Computed values

* Ag1 O2 Sr1 in C2/m, monoclinic: BEEF-vdW calculated band gap 0.58 eV
* Ba4 Mg1 Te5 in R-3m, rhombohedral: mBEEF calculated band gap 2.11 eV